Simulation summary

[r2SCAN+rVV10, averaged at 300 K] tetragonal Sr2ScO3Cl [P4/nmm, tetragonal]: mean hole effective mass mh* = 1.75 m_0
[r2SCAN+rVV10, averaged at 300 K] monoclinic AsTeI [C2/m, monoclinic]: mean hole effective mass mh* = 0.98 m_0
[r2SCAN+rVV10, averaged at 300 K] tetragonal CuAlSn2P4 [I-4, tetragonal]: mean hole effective mass mh* = 0.40 m_0
[r2SCAN, averaged at 300 K] AgAu2Br3 [Cmme]: mean hole effective mass mh* = 0.54 m_0
[r2SCAN+rVV10, averaged at 300 K] monoclinic Sn5S2Br6 [C2/m, monoclinic]: mean hole effective mass mh* = 1.21 m_0
[a calculation of effective masses (r2SCAN on HSE06+D3's structure, without spin-orbit coupling)] orthorhombic SnICl [Pnma, orthorhombic]: mean hole effective mass mh* = 0.78 m_0, electron effective mass for density of states calculations = 1.41 m_0, m*e along the lightest axis = 0.26 m_0, maximum directional electron effective mass = 2.24 m_0, energy separation to the next conduction band at the CBM = 0.04 eV, valence-band DOS effective mass = 1.41 m_0
[r2SCAN+rVV10, averaged at 300 K] rhombohedral NaNbS2 [R3m, rhombohedral]: mean hole effective mass mh* = 0.66 m_0
[r2SCAN+rVV10, averaged at 300 K] tetragonal TlGe2I5 [I4/mcm, tetragonal]: mean hole effective mass mh* = 1.11 m_0
[r2SCAN+rVV10, averaged at 300 K] β-MnS: mean hole effective mass mh* = 3.77 m_0
[r2SCAN, without spin-orbit coupling, averaged at 300 K] orthorhombic Sr3SnSe2S2 [Fmm2, orthorhombic]: mean hole effective mass mh* = 0.23 m_0
[r2SCAN, averaged at 300 K] orthorhombic BeSnN2 [Pna2_1, orthorhombic]: mean hole effective mass mh* = 0.96 m_0
[a calculation of effective masses (r2SCAN on HSE06's structure, without spin-orbit coupling)] anti-Ruddlesden–Popper Ca4As2O [I4/mmm, tetragonal]: mean hole effective mass mh* = 0.77 m_0, electron effective mass for density of states calculations = 0.38 m_0, m*e along the lightest axis = 0.24 m_0, maximum directional electron effective mass = 1.08 m_0, energy separation to the next conduction band at the CBM = 0.64 eV, valence-band DOS effective mass = 1.28 m_0
[r2SCAN, averaged at 300 K] hexagonal YGaO3 [P6_3cm, hexagonal]: mean hole effective mass mh* = 3.84 m_0
[r2SCAN, averaged at 300 K] trigonal K2ZrV2O8 [P-3, trigonal]: mean hole effective mass mh* = 11.72 m_0
[r2SCAN+rVV10, averaged at 300 K] monoclinic TaSe2Cl2 [C2/m, monoclinic]: mean hole effective mass mh* = 1.57 m_0
[r2SCAN+rVV10, averaged at 300 K] InAl3Sb4 [I-42m]: mean hole effective mass mh* = 0.38 m_0